Within GFN1-xTB (tight binding), 6H-carborundum [No. 186] (started as P63mc (form 2)) is found to have a relative energy vs. the sphalerite-type polymorph of 14.24 meV/atom.